Formula  Case  Functional  Remark  Change in the mean binding-energy difference O 1s less In 3d (relative to crystalline In2O3, highest of 8 quenched samples) [eV]  1-standard-deviation spread of the change in the mean oxygen 1s minus indium 3d binding energy difference over 8 quenched samples [eV]  Change in the mean binding-energy difference O 1s less Zn 2p (relative to crystalline ZnO, mean over 8 quenched samples) [eV]  Change in the mean binding-energy difference O 1s less Zn 2p (relative to crystalline ZnO, lowest of 8 quenched samples) [eV]  Change in the mean binding-energy difference O 1s less Zn 2p (relative to crystalline ZnO, highest of 8 quenched samples) [eV]  1-standard-deviation spread of the change in the mean oxygen 1s minus zinc 2p binding energy difference over 8 quenched samples [eV]
InGaZnO4 (amorphous, quench rate = 270 K/ps)  free of defects  LAK ΔSCF on r2SCAN geometries  such values missed their lab check; a learned potential made the glass  0.21  0.08  -0.35  -0.60  -0.28  0.11